Calculated properties

Q: What does r2SCAN give for NaHgBiF<sub>6</sub> (space group P3)?
A: The theoretical E<sub>gap</sub> is 3.62 eV.

Q: What does PBEsol give for Li<sub>2</sub>CdSiSe<sub>2</sub>Te<sub>2</sub> (space group Fmm2)?
A: The volume is 26.4 A^3/atom.

Q: What does GW (G0W0@r2SCAN) give for GaBP<sub>2</sub> (space group P-4m2) (under 4 GPa pressure)?
A: The theoretical E<sub>gap</sub> is 1.27 eV.

Q: What does r2SCAN+D4 give for Bi<sub>4</sub>AsPSe<sub>3</sub>S (space group Cm) (remark: doubtful: it includes the strain energy of another functional's geometry)?
A: The mixing energy relative to Bi<sub>4</sub>As<sub>2</sub>Se<sub>3</sub>S and Bi<sub>4</sub>P<sub>2</sub>Se<sub>3</sub>S in the Cm structure is 4.144 meV atom⁻¹.

Task: estimate the AM05 result for Sr<sub>2</sub>Ag (space group Pnnm) (under 4 GPa pressure) (remark: without LO-TO splitting).
Answer: highest optical phonon frequency at Γ 169 cm⁻¹

Q: What does PET-OMat-S (machine-learned potential) give for Sc<sub>2</sub>VPd<sub>3</sub> (space group P2/m)?
A: The maximum zone-centre phonon frequency ω<sub>max</sub> of the modelled cell is 230.4 cm⁻¹.

Q: What does PBEsol give for LiAgGa<sub>2</sub>Te<sub>4</sub> (space group I-42m)?
A: The hole effective mass (harmonic mean over directions) is 0.183 m0, the modulus of rigidity (Hill average) is 14.87 GPa, the aggregate Young's modulus Y (VRH) is 39.55 GPa, the elastic tensor component C<sub>11</sub> is 51.63 GPa and the elastic tensor component C<sub>12</sub> is 34.81 GPa.

Q: What does vdW-DF3-opt2 give for Pb<sub>3</sub>Hg<sub>3</sub>S<sub>4</sub>Se<sub>2</sub> (space group P3m1)?
A: The volume is 31.4 A^3/atom.